Calculated properties

At the MACE-MPA-0 (machine-learned potential) level, the (010) face of titanium ruthenium oxide (TiRuO₄) [#65] (9.9 Å film) shows a surface energy σ of 0.4 J m⁻². According to r²SCAN, a neutral Al vacancy (4-fold site) in sillimanite (Al2SiO5) [Pnma] (32-atom cell) has a net spin magnetisation per cell of 3 μB and a largest local magnetic moment (spin contribution) of 0.731 μB.